First-principles data

| formula | symmetry | system | functional | result | experiment |
|---|---|---|---|---|---|
| Ca3As2P | P-62m, hexagonal | - | SevenNet-0 (machine-learned potential) | incompressibility 48 GPa | - |
| rock-salt MgSe | - | sheared by +5.4% between the [110] and [001] axes | DFT (PBEsol) | computed energy band gap 1.47 eV | unstrained MgSe (zinc blende, F-43m): band gap 4.05 eV (300 K) |
| TiMo3S4Te4 | P3m1, trigonal | - | rVV10 | incompressibility 45 GPa | - |
| YCoSi | P4/nmm, tetragonal | - | r2SCAN meta-GGA | electronic density of states near the Fermi level (within about 0.2 eV) 0.513 states/eV per atom; spin polarisation near the Fermi level 14.68 %; largest local spin magnetic moment μ_spin 0.125 μ_B | - |